DFT results

- elementary step Mo(CH2CHCH2)4* + * → Mo(CH2CHCH2)3(CH2CHCH)* + H* on Mo(110): RPBE//rev-vdW-DF2 (remark: the barrier may be too low, as DFT didn't follow the whole path) activation energy from the adsorbed reactant 0.92 eV, apparent activation energy relative to the gas-phase reactant 0.66 eV